According to r2SCAN meta-GGA, rhombohedral RhPt (R-3m) has a CIELAB lightness L* of 92, an a* of 0.00, a colour coordinate b* of 3 and a chroma C* of 3.
At the r2SCAN meta-GGA level, tetragonal Ca2Pt4Zn3Al (P-4m2) shows a computed E_g^SOC of 0.00 eV.
At the r2SCAN meta-GGA level, hexagonal LuFe2 (P6_3/mmc) shows a Lu 5d partial density of states at the Fermi level per eV per Lu atom of 0.77, a Lu 4f partial density of states at the Fermi level per eV per Lu atom of 0.006 and a Fe 3d partial density of states at the Fermi level per eV per Fe atom of 0.79.
According to r2SCAN meta-GGA, orthorhombic V11Ru (Immm) (remark: metallic, and in good metals electrons carry most of the heat) has a B/G ratio of 4.14, a longitudinal acoustic velocity of 6.30 km/s, a transverse speed of sound of 2.69 km/s, a mean acoustic wave velocity of 3.04 km/s, a Debye temp. of 383 K and a minimal lattice thermal conductivity (k_min) of 1.2 W m⁻¹ K⁻¹.
According to r2SCAN meta-GGA, orthorhombic Nb4BC2 (Cmcm) has a heat of formation of -0.66 eV/atom.
According to r2SCAN meta-GGA, monoclinic Y2Mn2B2C (C2/m) has an avg. Bader charge (Y) of 1.75 e, an avg. Bader charge (Mn) of 0.42 e, an avg. Bader charge (B) of -1.32 e and an avg. Bader charge (C) of -1.69 e.
At the r²SCAN+rVV10 level, orthorhombic ordered Rb0.75K0.25Br (Cmmm) shows a mean Bader atomic volume of rubidium of 29.4 Å³, a mean Bader atomic volume of potassium of 22.9 Å³ and a mean Bader atomic volume of bromine of 48.9 Å³.
According to r2SCAN meta-GGA, orthorhombic Hf2ZrSnN (Cmcm) has a CIELAB lightness L* of 74, an a* of 1, a colour coordinate b* of 7 and a chroma C* of 7.
At the r2SCAN meta-GGA level, orthorhombic Ca3Ga2P4 (Pnnm) shows an avg. Bader charge (Ca) of 1.44 e, an avg. Bader charge (Ga) of 0.80 e and an avg. Bader charge (P) of -1.48 e.
At the r2SCAN meta-GGA level, tetragonal CaIr2Ge2 (P4/nmm) shows a Drude plasma energy ħΩ_p of 4.02 eV, a Fermi velocity v_F (rms) of 5.30 ×10⁵ m/s, an electrical resistivity times electron MFP of 17.3 ×10⁻¹⁶ Ω m², a minimum plasma energy ħω_p of 2.10 eV, a highest plasma frequency ω_p in any direction of 4.70 eV and a resistivity × MFP along the best axis of 12.9 ×10⁻¹⁶ Ω m².
According to r²SCAN shifted to the HSE06 gap + SOC, trigonal Bi2Sn2S5 (P-3m1) has a refractive index n (λ → ∞) of 4.83, a clamped-ion dielectric permittivity ε(∞) of 23.3, an index of refraction at 589 nm of 4.02, a long-wavelength Δn of 0.475, a double refraction for 589 nm light of 0.134 and a direct absorption edge (α = 1 μm⁻¹) of 0.52 eV.
At the r2SCAN meta-GGA level, orthorhombic VSi2 (Fddd) shows a ρλ along the worst axis of 18.4 ×10⁻¹⁶ Ω m².